C18H12CuN2O2 (P2_1/c, #14) | HSE | calculated Eg^dir: 2.28 eV
Na6AmO6 (R-3, #148) | HSE | calculated Eg^dir: 2.41 eV